DFT results

crystal  space group  system  theory  lowest optical phonon at the zone centre (negative if imaginary) [cm⁻¹]
Pd5Eu  F-43m, No. 216  -  PET-OMat-S (machine-learned potential)  45.72
IrLiSi2O6  R3, No. 146  -  DFT-HSE06  260.7
C5H8NO3PS  P2_1/c, No. 14  at a pressure of 3 GPa  rVV10  62.58
CdCuAgY3Al3  P-6, No. 174  -  PET-MAD-S 1.6 (machine-learned potential)  92.36
Fe2TaB4  Immm, No. 71  -  PET-OMat-S (machine-learned potential)  173.0
Mo3NP  Cmcm  -  DFT-r2SCAN  -106.3
HgSnSe2  P4/mmm, No. 123  -  PET-OMAD-S (machine-learned potential)  30.48
ordered RuIn0.2Al0.8  P4/mmm, No. 123  -  PET-OMAD-S (machine-learned potential)  74.30
SnAuPd  F-43m, No. 216  -  SevenNet-0 (machine-learned potential)  76.45
Sn3SeTe2  P-3m1, No. 164  -  AM05  20.02
Cl  Cmce  at 3 GPa  vdW-DF-cx  39.48
Te2SbAsCl2  Cm, No. 8  -  HSE06+D3(BJ)  26.19
Sn3GaMn4  R3, No. 146  -  SevenNet-l3i5 (machine-learned potential)  45.53
Ca6SO2I6  P-31m  -  rVV10  31.70
IrCsS2  R3m, No. 160  -  MACE-MPA-0 (machine-learned potential)  57.28
LiK2Sb  Cmcm, No. 63  -  DFT-r2SCAN  62.03